First-principles data

| formula | space group | case | method | remark | binding energy of interstitial He to the vacancy (positive if they attract, without zero-point energy) [eV] | binding energy of interstitial He to the vacancy (positive if they attract, with zero-point energy) [eV] |
|---|---|---|---|---|---|---|
| Ru2Al3 | I4/mmm | He trapped at a vacancy of Al, the lowest of the inequivalent Al sites, He next to 9 Al and 5 Ru | r²SCAN | not checked against measurements | 2.60 | 2.61 |